We ran r2SCAN ΔSCF on an O atom (neighbours Zn at 1.89 Å (which has 2 O), Zn at 1.92 Å (4 O), Zn at 1.95 Å (4 O); 2.8 Å from the defect) at an O vacancy (charge 0; the missing O was bonded to 4 Zn; nearest metals Zn at 1.4 Å, Zn at 1.4 Å, Zn at 1.7 Å, Zn at 3.1 Å and Zn at 3.4 Å) in amorphous ternary oxide containing gallium and zinc in a mole ratio of 1 to 2 (remark: not checked against measurements; a learned potential made the glass) and found that its XPS chemical shift ΔE$_{b}$ of the O 1s level relative to its mean in the defect-free film is -0.91 eV.